Relaxed structures from a DFT study of interstitial O near the interface of amorphous Al2O3 on amorphous In3GaZn2O8

They can include metastable forms and reference structures, such as a clean host or a free molecule. Learned potentials proposed many of the starting structures, and made any amorphous part.

A periodic cell (Al52Ga10In30O159Zn20), relaxed in r2SCAN:
271
Lattice="11 0 0 0 11 0 0 0 26.1985" pbc="T T T"
O 7.548 9.488 0.249
O 0.404 10.017 0.283
In 8.226 3.528 0.421
In 2.578 3.747 0.674
O 5.558 7.185 0.655
Zn 3.623 0.327 0.786
Zn 6.956 0.259 0.786
O 9.229 5.183 1.027
O 6.011 3.176 1.136
Ga 5.75 5.293 1.057
In 3.477 7.445 1.109
In 9.406 9.11 1.082
O 1.325 7.676 1.163
O 3.88 5.217 1.433
In 0.102 5.995 1.446
Zn 0.053 2.42 1.644
O 9.184 2.241 1.712
O 3.296 9.658 1.75
O 3.309 2.029 1.918
Zn 1.369 9.659 2.003
O 1.047 3.98 2.283
O 5.876 0.115 2.413
O 9.466 7.496 2.42
O 0.878 0.798 2.572
O 8.881 10.515 2.581
Zn 8.474 5.737 2.739
In 5.359 2.118 2.787
O 6.541 5.626 2.766
O 3.941 7.254 3.18
Zn 4.15 5.186 3.438
Ga 10.352 0.09 3.515
Ga 2.358 1.536 3.481
Zn 8.884 2.724 3.544
O 0.579 6.503 3.642
In 4.295 9.44 3.588
O 0.269 9.435 3.655
O 7.178 1.963 3.946
O 9.455 4.5 4.028
Ga 10.206 7.732 4.137
In 7.282 10.698 4.145
O 4.731 3.513 4.196
O 6.173 8.918 4.206
O 3.559 0.358 4.279
In 0.661 4.427 4.338
Zn 2.323 7.113 4.313
O 10.057 1.498 4.613
In 6.431 6.885 4.59
O 2.674 5.279 4.836
O 1.786 2.574 4.894
O 8.554 7.123 5.022
O 2.959 8.709 5.24
Zn 1.196 9.484 5.401
In 6.32 2.873 5.632
O 8.85 10.155 5.582
O 6.859 4.992 5.691
O 10.855 8.096 5.918
O 6.346 0.483 5.981
Zn 4.316 0.5 6.052
In 8.97 4.983 6.078
In 3.145 3.895 6.221
O 0.125 4.839 6.327
O 5.167 6.929 6.283
In 9.171 1.037 6.48
Zn 1.186 1.587 6.526
O 4.519 2.376 6.615
O 8.138 2.946 6.75
In 8.886 8.407 6.865
O 1.191 10.658 6.88
Zn 0.395 6.566 7.085
In 3.897 8.252 7.145
Zn 5.873 5.476 7.33
O 10.622 1.992 7.515
O 4.3 10.299 7.616
O 2.129 2.831 7.745
O 9.369 6.42 7.667
O 1.796 7.757 7.882
O 7.17 8.73 8.006
In 6.436 10.751 7.999
O 4.176 4.718 8.082
Ga 0.938 9.466 8.229
O 8.366 0.542 8.383
In 4.003 2.538 8.708
O 10.181 9.145 8.794
O 5.954 1.706 8.907
In 7.787 2.764 8.854
O 6.835 4.813 8.923
In 0.384 3.019 9.106
Zn 8.642 5.591 9.264
O 4.377 8.033 9.259
O 9.448 3.843 9.712
Zn 2.287 7.497 9.829
In 6.57 8.174 9.947
O 1.813 9.647 9.854
In 3.952 10.111 9.872
O 3.252 1.077 10.006
In 4.83 5.195 10.061
In 9.271 0.064 10.174
O 6.074 10.222 10.191
Ga 10.162 8.041 10.344
O 10.853 1.34 10.383
O 1.835 3.736 10.397
O 8.508 7.193 10.418
O 0.534 6.894 10.622
Zn 1.492 0.432 10.674
O 4.636 3.24 10.72
Zn 5.963 1.609 10.913
O 7.958 1.658 10.873
O 3.208 6.299 11.062
O 6.021 6.485 11.165
O 9.852 9.507 11.516
Ga 3.003 2.743 11.567
In 9.237 2.936 11.858
In 1.428 5.3 11.855
O 3.727 9.532 12.004
Zn 7.879 6.366 12.146
O 2.098 1.291 12.326
In 4.488 7.474 12.297
O 10.837 4.004 12.438
O 7.955 4.515 12.602
O 5.295 1.234 12.676
O 6.249 8.583 12.651
O 2.897 4.072 12.849
Zn 5.504 10.35 12.787
O 10.005 1.387 13.292
Ga 9.908 8.959 13.296
O 8.691 7.556 13.493
Ga 0.825 1.439 13.602
In 2.442 9.465 13.631
O 0.61 8.371 13.718
O 0.905 5.657 14.03
O 3.388 7.529 13.994
Ga 5.877 2.051 14.191
O 5.668 3.897 14.237
Al 10.946 4.22 14.168
Al 7.514 4.207 14.283
Zn 3.83 4.483 14.371
O 7.689 2.405 14.46
In 7.121 8.512 14.566
O 1.291 10.939 14.563
O 0.912 2.872 14.745
O 6.33 10.456 14.662
O 9.38 9.915 14.812
Al 0.733 7.092 14.944
O 9.43 4.486 15.055
In 9.134 1.073 15.208
O 7.262 5.7 15.346
O 3.054 9.393 15.704
Al 3.623 7.643 15.841
O 5.226 1.576 15.914
O 4.026 5.774 15.891
O 10.19 7.255 15.854
O 5.6 7.685 15.921
Al 8.947 5.979 15.956
O 1.904 6.906 16.217
Al 6.127 0.07 16.28
O 2.983 3.537 16.276
Al 9.741 8.959 16.304
Al 1.804 10.526 16.255
Al 5.745 5.855 16.377
Al 1.207 2.651 16.512
O 8.056 8.454 16.613
O 10.367 2.066 16.696
Al 2.349 5.206 16.68
O 7.812 0.397 16.783
O 2.039 1.146 16.86
Al 4.514 2.875 16.936
O 0.261 9.729 16.919
O 0.616 4.34 17.014
O 5.709 4.185 17.21
Al 9.751 3.601 17.369
O 5.472 9.856 17.379
O 8.86 5.184 17.542
Al 6.505 8.28 17.471
O 8.016 2.903 17.81
O 3.833 7.762 17.85
O 6.584 6.415 17.954
Al 7.231 4.469 18.111
O 2.561 10.268 18.199
Al 7.895 1.246 18.332
Al 4.058 9.418 18.326
O 4.169 2.044 18.43
O 2.517 5.323 18.436
Al 2.506 1.148 18.692
Al 0.797 9.643 18.656
O 1.401 2.605 18.761
Al 2.671 6.987 18.932
O 6.435 0.645 19.144
Al 1.067 4.406 19.064
O 1.292 8.03 19.148
O 10.176 3.526 19.172
O 6.776 8.567 19.226
O 10.113 9.131 19.263
O 9.303 0.919 19.359
O 0.002 5.797 19.42
O 0.758 0.232 19.533
Al 10.861 1.883 19.518
Al 7.166 6.842 19.682
Al 5.027 1.589 19.942
O 7.458 4.766 19.871
Al 9.399 5.076 19.93
Al 10.622 7.479 19.895
O 8.879 6.846 20.024
O 4.486 9.396 20.12
Al 6.338 10.031 20.252
Al 9.451 10.395 20.271
O 3.294 0.926 20.385
O 3.377 6.831 20.541
O 1.788 4.366 20.898
O 5.875 6.43 20.854
O 5.813 2.875 20.972
O 7.925 10.238 21.032
O 0.473 1.932 21.234
O 5.497 0.397 21.343
Al 6.09 4.677 21.318
Al 4.781 7.817 21.279
Al 0.927 0.217 21.44
O 2.054 9.857 21.546
Al 3.756 10.534 21.459
O 9.826 4.705 21.613
Al 2.899 5.548 21.638
O 0.119 7.472 21.61
O 10.408 10.392 21.734
O 6.123 8.826 21.958
Al 1.327 3.144 22.087
O 4.31 4.635 22.225
Al 6.374 1.679 22.318
Al 1.663 8.199 22.39
Al 0.087 5.812 22.498
O 9.06 1.552 22.591
O 7.977 2.584 22.576
O 3.588 8.289 22.59
Al 7.502 9.648 22.632
O 7.129 4.955 22.836
O 1.845 6.346 22.812
O 2.706 2.464 23.033
Al 8.825 4.346 23.026
O 0.592 4.098 23.336
O 3.928 10.957 23.282
O 0.954 0.443 23.449
O 6.895 0.141 23.497
Al 4.08 3.464 23.538
O 8.918 8.971 23.472
Al 10.429 10.049 23.455
O 5.528 2.455 23.691
O 9.72 5.945 23.718
Al 2.591 0.891 23.876
O 0.706 8.824 23.873
O 4.908 6.427 24.159
Al 4.08 7.917 24.221
Al 8.723 1.543 24.339
Al 6.476 5.803 24.259
Al 5.344 10.803 24.347
Al 9.174 7.448 24.406
O 9.326 3.401 24.589
O 9.851 0.227 24.772
O 7.487 7.155 24.841
O 5.321 9.109 24.835
Al 0.079 3.813 24.975
O 3.98 3.41 25.323
Al 0.543 0.554 25.448
O 2.77 8.056 25.365
O 2.352 0.606 25.563
O 7.478 1.796 25.605
Al 5.668 2.591 25.576
O 6.574 4.637 25.589
Al 0.983 8.39 25.638
O 5.178 0.778 25.827
O 10.214 7.78 25.786
Al 6.498 8.243 25.846
O 0.431 2.3 25.875
O 1.003 4.928 25.978

A periodic cell (Al52Ga10In30O159Zn20, charge -1, net moment 1 μB), relaxed in r2SCAN:
271
Lattice="11 0 0 0 11 0 0 0 26.1985" pbc="T T T"
O 0.41 10.116 0.209
In 8.335 3.486 0.305
O 7.56 9.424 0.261
In 2.561 3.722 0.599
O 5.6 7.092 0.62
Zn 6.926 0.176 0.843
Zn 3.61 0.344 0.783
O 9.297 5.165 0.985
O 5.99 3.148 1.145
Ga 5.761 5.199 1.053
In 3.523 7.429 1.11
In 9.423 9.129 1.126
O 1.373 7.757 1.195
O 3.878 5.183 1.414
In 0.143 6.049 1.444
Zn 0.058 2.47 1.586
O 9.191 2.25 1.713
O 3.308 9.675 1.739
O 3.309 2.041 1.916
Zn 1.37 9.737 1.969
O 1.063 3.995 2.28
O 9.443 7.49 2.44
O 5.852 0.096 2.458
O 0.871 0.827 2.553
O 8.856 10.541 2.582
Zn 8.488 5.701 2.676
In 5.347 2.114 2.802
O 6.562 5.592 2.755
O 3.967 7.249 3.175
Zn 4.114 5.161 3.41
Ga 10.348 0.129 3.489
Ga 2.346 1.566 3.472
Zn 8.862 2.737 3.531
O 0.579 6.529 3.637
O 0.247 9.465 3.635
In 4.3 9.461 3.58
O 7.167 1.961 3.955
O 9.448 4.509 4.018
O 4.717 3.515 4.204
Ga 10.186 7.737 4.151
O 6.172 8.911 4.201
In 7.274 10.697 4.18
O 3.532 0.37 4.277
In 0.65 4.44 4.321
Zn 2.331 7.128 4.296
O 10.033 1.505 4.613
In 6.427 6.869 4.559
O 2.666 5.292 4.823
O 1.772 2.587 4.895
O 8.539 7.135 5.049
O 2.954 8.722 5.228
Zn 1.185 9.499 5.383
In 6.309 2.873 5.643
O 8.821 10.158 5.619
O 6.85 4.991 5.682
O 10.842 8.12 5.919
Zn 4.291 0.503 6.05
O 6.32 0.486 5.987
In 8.96 4.995 6.07
In 3.137 3.911 6.212
O 0.116 4.865 6.307
O 5.177 6.949 6.275
In 9.177 1.044 6.493
Zn 1.184 1.603 6.536
O 4.496 2.377 6.608
O 8.133 2.95 6.745
In 8.86 8.409 6.894
O 1.164 10.669 6.873
Zn 0.383 6.584 7.08
In 3.895 8.255 7.144
Zn 5.878 5.497 7.324
O 10.616 2.03 7.508
O 4.289 10.301 7.606
O 2.117 2.861 7.747
O 9.365 6.427 7.67
O 1.784 7.772 7.879
In 6.431 10.762 8.004
O 4.172 4.734 8.058
O 7.164 8.747 8.069
Ga 0.917 9.48 8.23
O 8.365 0.552 8.395
In 3.992 2.546 8.699
O 10.169 9.163 8.822
O 5.953 1.736 8.88
In 7.794 2.783 8.856
O 6.835 4.82 8.905
In 0.372 3.045 9.113
Zn 8.627 5.617 9.274
O 4.365 8.053 9.267
O 9.442 3.869 9.716
Zn 2.268 7.513 9.83
O 1.788 9.657 9.856
In 3.922 10.115 9.858
O 3.232 1.075 9.967
In 4.812 5.204 10.038
In 6.565 8.225 10.036
In 9.271 0.081 10.199
O 6.036 10.288 10.194
O 10.856 1.353 10.366
O 1.803 3.787 10.406
O 8.506 7.219 10.424
Ga 10.154 8.084 10.397
O 0.522 6.929 10.646
Zn 1.491 0.454 10.678
O 4.603 3.25 10.701
Zn 5.957 1.574 10.873
O 7.959 1.679 10.864
O 3.186 6.307 11.049
O 6.007 6.458 11.147
Ga 2.975 2.805 11.565
O 9.829 9.534 11.574
In 9.213 2.962 11.881
In 1.395 5.35 11.891
O 3.703 9.525 12.001
Zn 7.896 6.386 12.137
O 2.092 1.346 12.312
In 4.478 7.463 12.276
O 10.805 4.053 12.458
O 6.28 8.575 12.513
O 5.317 1.239 12.638
O 7.932 4.546 12.566
Zn 5.473 10.341 12.738
O 2.875 4.12 12.856
O 10.008 1.381 13.262
Ga 9.887 8.996 13.389
O 8.689 7.564 13.504
Ga 0.823 1.471 13.6
In 2.439 9.447 13.651
O 0.596 8.399 13.766
O 3.419 7.509 13.997
Ga 5.861 2.138 14.116
O 0.877 5.719 14.069
O 5.662 3.963 14.195
Al 10.894 4.296 14.192
Al 7.552 4.276 14.276
O 7.688 2.46 14.36
Zn 3.832 4.551 14.352
In 7.043 8.406 14.527
O 6.131 10.274 14.608
O 1.32 10.976 14.559
O 0.867 2.918 14.732
O 9.317 9.947 14.886
O 9.372 4.626 15.023
Al 0.68 7.141 15.037
In 9.1 1.101 15.17
O 7.202 5.726 15.334
O 5.054 1.555 15.741
O 3.058 9.386 15.708
O 4.007 5.728 15.929
Al 3.621 7.624 15.857
O 5.535 7.641 15.925
Al 8.847 6.159 16.034
O 10.198 7.343 15.969
Al 5.904 0.03 16.147
O 1.917 6.892 16.245
O 2.948 3.507 16.294
Al 1.796 10.517 16.257
Al 5.729 5.793 16.4
O 7.503 0.654 16.523
Al 1.193 2.635 16.483
O 8.006 8.125 16.512
Al 9.62 9.111 16.511
O 10.352 2.066 16.665
Al 2.337 5.183 16.698
O 2.013 1.132 16.895
Al 4.49 2.821 16.89
O 0.359 9.673 16.955
O 0.616 4.302 17.07
O 5.742 4.083 17.179
Al 9.75 3.569 17.427
O 5.475 9.829 17.369
O 8.817 5.129 17.527
Al 6.474 8.212 17.455
O 8.851 10.384 17.634
O 8.09 2.773 17.894
O 3.858 7.75 17.876
O 6.522 6.349 17.976
Al 7.258 4.318 18.118
Al 8.043 0.993 18.239
O 2.622 10.265 18.249
O 4.24 1.949 18.385
Al 4.099 9.395 18.375
O 2.534 5.294 18.452
Al 2.542 1.118 18.717
Al 0.87 9.611 18.685
O 1.441 2.568 18.857
Al 2.721 6.95 18.952
Al 1.093 4.366 19.09
O 6.535 0.521 19.166
O 10.221 3.521 19.226
O 1.361 7.996 19.215
O 6.794 8.503 19.211
O 10.213 9.091 19.351
O 0.042 5.757 19.509
O 0.807 0.208 19.595
O 9.329 0.982 19.557
Al 10.893 1.87 19.604
Al 7.196 6.777 19.653
Al 5.132 1.496 19.889
O 7.492 4.718 19.87
Al 9.428 5.047 20.003
O 8.908 6.81 20.042
Al 10.679 7.442 19.953
O 4.553 9.358 20.164
Al 6.425 9.972 20.258
Al 9.501 10.38 20.284
O 3.41 0.885 20.389
O 3.465 6.771 20.539
O 5.907 2.828 20.91
O 1.858 4.313 20.903
O 5.944 6.384 20.877
O 7.999 10.116 21.081
O 0.462 1.904 21.334
Al 6.129 4.635 21.287
Al 4.84 7.764 21.296
O 5.606 0.345 21.401
Al 0.955 0.184 21.486
Al 3.821 10.496 21.488
Al 2.971 5.491 21.628
O 2.104 9.841 21.587
O 9.78 4.671 21.728
O 0.163 7.422 21.669
O 10.42 10.401 21.785
O 6.176 8.738 22.005
Al 1.428 3.093 22.098
Al 6.453 1.705 22.23
O 4.381 4.553 22.193
Al 1.728 8.149 22.413
Al 0.175 5.752 22.564
O 3.645 8.253 22.598
O 8.144 2.126 22.697
Al 7.595 9.461 22.655
O 7.174 4.757 22.81
O 1.952 6.311 22.8
Al 8.738 3.857 22.904
O 2.808 2.374 22.987
O 0.724 4.063 23.325
O 3.993 10.886 23.323
O 1.02 0.405 23.488
Al 4.163 3.382 23.507
O 9.026 8.835 23.499
Al 10.488 9.967 23.47
O 5.603 2.348 23.67
O 7.069 10.931 23.651
Al 2.665 0.849 23.901
O 0.783 8.788 23.896
O 10.171 5.943 24.009
O 5.035 6.373 24.09
Al 8.361 1.176 24.23
Al 6.583 5.69 24.226
Al 4.145 7.828 24.216
Al 5.411 10.708 24.374
Al 9.325 7.355 24.495
O 9.818 0.266 24.597
O 9.312 3.5 24.555
O 7.605 7.036 24.838
O 5.382 9.013 24.842
Al -0.001 4.102 24.912
O 4.032 3.368 25.285
Al 0.516 0.694 25.364
O 2.833 8.007 25.367
O 2.349 0.745 25.59
Al 5.697 2.548 25.595
O 6.606 4.537 25.569
O 7.461 1.726 25.652
Al 1.044 8.429 25.663
O 5.193 0.711 25.831
O 0.395 2.447 25.821
Al 6.572 8.133 25.825
O 10.272 7.832 25.894
O 1.08 5.027 25.99

A periodic cell (Al52Ga10In30O159Zn20), relaxed in r2SCAN:
271
Lattice="11 0 0 0 11 0 0 0 26.1985" pbc="T T T"
O 7.554 9.461 0.246
O 0.346 10.051 0.208
In 8.257 3.506 0.4
In 2.574 3.734 0.646
O 5.559 7.155 0.636
Zn 6.947 0.223 0.811
Zn 3.616 0.323 0.777
O 9.241 5.17 1.018
Ga 5.749 5.263 1.05
In 3.481 7.443 1.107
In 9.407 9.087 1.084
O 5.994 3.176 1.151
O 1.325 7.717 1.162
O 3.872 5.206 1.421
In 0.107 6.011 1.426
Zn 0.065 2.41 1.624
O 9.197 2.228 1.716
O 3.287 9.66 1.745
O 3.31 2.021 1.917
Zn 1.35 9.697 1.961
O 1.053 3.971 2.271
O 5.867 0.1 2.433
O 9.461 7.48 2.424
O 0.88 0.78 2.562
O 8.873 10.498 2.582
Zn 8.476 5.713 2.726
In 5.353 2.11 2.796
O 6.541 5.62 2.762
O 3.943 7.252 3.173
Zn 4.146 5.177 3.423
Ga 10.349 0.08 3.507
Ga 2.357 1.525 3.476
Zn 8.887 2.712 3.543
O 0.583 6.502 3.63
O 0.269 9.429 3.649
In 4.295 9.437 3.58
O 7.178 1.952 3.947
O 9.459 4.489 4.024
Ga 10.209 7.728 4.139
O 4.729 3.512 4.208
O 6.17 8.909 4.209
In 7.285 10.685 4.158
O 3.556 0.348 4.285
In 0.666 4.425 4.323
Zn 2.324 7.112 4.306
O 10.054 1.479 4.613
In 6.44 6.875 4.58
O 2.677 5.277 4.826
O 1.786 2.564 4.889
O 8.559 7.12 5.031
O 2.964 8.698 5.248
Zn 1.2 9.481 5.4
In 6.333 2.861 5.637
O 8.848 10.141 5.603
O 6.872 4.979 5.683
O 10.86 8.094 5.923
O 6.363 0.471 5.995
Zn 4.334 0.472 6.051
In 8.98 4.978 6.073
In 3.167 3.875 6.188
O 0.132 4.84 6.315
O 5.195 6.929 6.289
In 9.188 1.024 6.491
Zn 1.2 1.583 6.533
O 4.527 2.35 6.606
O 8.152 2.936 6.75
In 8.885 8.396 6.881
O 1.178 10.651 6.889
Zn 0.405 6.562 7.078
In 3.907 8.231 7.153
Zn 5.899 5.47 7.325
O 10.631 2.016 7.504
O 4.326 10.273 7.614
O 2.144 2.843 7.742
O 9.381 6.415 7.669
O 1.798 7.75 7.898
In 6.461 10.74 8.014
O 4.198 4.705 8.061
O 7.197 8.727 8.068
Ga 0.936 9.461 8.244
O 8.392 0.54 8.403
In 4.026 2.527 8.69
O 10.188 9.148 8.841
O 5.98 1.71 8.902
In 7.817 2.764 8.855
O 6.856 4.802 8.917
In 0.404 3.04 9.089
Zn 8.645 5.605 9.266
O 4.398 8.016 9.277
O 9.472 3.862 9.725
Zn 2.272 7.493 9.844
O 1.817 9.642 9.866
In 3.955 10.093 9.857
O 3.269 1.056 9.954
In 4.826 5.201 10.032
In 6.588 8.183 10.021
In 9.3 0.073 10.206
O 6.07 10.244 10.219
O 10.885 1.355 10.367
O 1.798 3.782 10.428
Ga 10.161 8.061 10.404
O 8.52 7.181 10.454
Zn 1.527 0.458 10.654
O 4.629 3.243 10.709
O 0.535 6.92 10.685
Zn 5.982 1.592 10.893
O 7.987 1.682 10.877
O 3.196 6.286 11.06
O 6.029 6.429 11.174
Ga 2.999 2.816 11.556
O 9.826 9.514 11.581
In 9.281 2.972 11.837
In 1.405 5.339 11.925
O 3.735 9.518 12.004
Zn 7.903 6.329 12.162
O 2.162 1.331 12.3
In 4.484 7.447 12.277
O 10.822 4.059 12.531
O 6.283 8.546 12.559
O 5.383 1.213 12.673
O 8.013 4.506 12.688
Zn 5.518 10.319 12.721
O 2.895 4.105 12.874
O 10.079 1.37 13.2
Ga 9.895 8.965 13.377
O 8.703 7.53 13.535
Ga 0.894 1.482 13.571
In 2.447 9.443 13.633
O 0.604 8.387 13.773
O 3.42 7.522 13.997
O 0.891 5.697 14.123
Ga 5.931 2.065 14.167
O 5.713 3.887 14.26
Al 10.92 4.271 14.271
Al 7.585 4.209 14.376
Zn 3.871 4.471 14.374
O 7.739 2.387 14.519
In 7.051 8.381 14.528
O 1.319 10.966 14.54
O 6.222 10.298 14.638
O 0.887 2.873 14.763
O 9.327 9.94 14.877
Al 0.701 7.139 15.047
In 9.286 1.101 15.114
O 9.427 4.506 15.244
O 7.239 5.694 15.386
O 3.076 9.4 15.703
Al 3.626 7.631 15.849
O 5.215 1.536 15.866
O 4.016 5.736 15.897
O 5.558 7.642 15.93
O 10.22 7.348 15.982
Al 8.836 6.213 16.13
Al 1.807 10.524 16.238
Al 5.936 10.963 16.194
O 2.993 3.504 16.285
O 1.933 6.917 16.259
Al 5.722 5.795 16.407
Al 1.236 2.631 16.53
Al 9.634 9.09 16.474
O 7.721 0.42 16.614
O 8.036 8.096 16.556
O 10.376 2.041 16.694
Al 2.354 5.191 16.674
O 2.074 1.127 16.867
Al 4.515 2.824 16.934
O 0.307 9.749 16.93
O 0.639 4.329 16.997
O 5.72 4.115 17.21
Al 9.756 3.646 17.267
O 5.487 9.802 17.401
Al 6.475 8.188 17.487
O 8.555 10.495 17.471
O 8.825 5.195 17.625
O 8.044 2.826 17.79
O 3.852 7.745 17.873
O 6.51 6.358 17.99
Al 7.234 4.377 18.136
O 2.605 10.262 18.235
Al 7.994 1.16 18.368
O 4.219 1.978 18.428
O 2.53 5.302 18.432
Al 4.075 9.386 18.378
Al 2.539 1.123 18.713
Al 0.839 9.646 18.657
O 1.436 2.589 18.764
Al 2.675 6.964 18.936
O 6.495 0.59 19.14
O 10.215 3.534 19.114
Al 1.076 4.39 19.059
O 1.313 8.03 19.169
O 6.785 8.517 19.229
O 10.128 9.133 19.24
O 0.034 5.795 19.429
O 0.783 0.234 19.549
O 9.324 0.998 19.528
Al 10.887 1.903 19.541
Al 7.171 6.788 19.692
O 7.459 4.734 19.879
Al 9.416 5.06 19.888
Al 10.635 7.471 19.896
Al 5.092 1.544 19.95
O 8.891 6.828 20.009
O 4.522 9.376 20.151
Al 6.383 9.991 20.268
Al 9.48 10.393 20.272
O 3.348 0.913 20.408
O 3.405 6.801 20.537
O 1.818 4.327 20.885
O 5.903 6.401 20.89
O 5.894 2.842 20.963
O 7.969 10.182 21.058
O 0.456 1.926 21.272
Al 6.112 4.644 21.323
Al 4.802 7.782 21.299
O 5.573 0.375 21.367
Al 0.951 0.209 21.459
O 2.077 9.844 21.549
Al 3.792 10.515 21.479
O 9.812 4.655 21.589
Al 2.92 5.513 21.628
O 0.115 7.463 21.614
O 10.415 10.41 21.742
O 6.145 8.793 21.977
Al 1.372 3.119 22.09
O 4.335 4.588 22.206
Al 6.496 1.689 22.299
Al 1.678 8.167 22.382
Al 0.074 5.772 22.49
O 3.599 8.258 22.593
O 8.158 2.292 22.685
Al 7.538 9.572 22.652
O 7.16 4.851 22.83
O 1.849 6.312 22.783
O 2.749 2.426 23.019
Al 8.81 4.104 22.954
O 0.606 4.057 23.322
O 3.975 10.924 23.292
O 1.007 0.425 23.441
Al 10.433 9.998 23.436
Al 4.13 3.413 23.518
O 8.958 8.902 23.479
O 7.011 0.08 23.56
O 5.574 2.395 23.685
O 9.78 5.886 23.743
Al 2.642 0.864 23.885
O 0.726 8.806 23.864
O 4.968 6.409 24.114
Al 6.526 5.75 24.238
Al 4.111 7.884 24.219
Al 8.537 1.509 24.257
Al 5.399 10.783 24.35
Al 9.216 7.374 24.416
O 9.819 0.319 24.572
O 9.327 3.356 24.595
O 7.521 7.107 24.844
O 5.351 9.081 24.825
Al 0.059 3.84 24.96
O 3.999 3.381 25.304
Al 0.523 0.595 25.363
O 2.787 8.025 25.355
O 2.344 0.608 25.563
Al 5.676 2.571 25.592
O 6.583 4.597 25.583
Al 0.994 8.392 25.625
O 7.451 1.774 25.652
O 5.18 0.749 25.83
O 10.239 7.749 25.8
Al 6.52 8.201 25.834
O 0.448 2.321 25.86
O 1.009 4.941 25.967
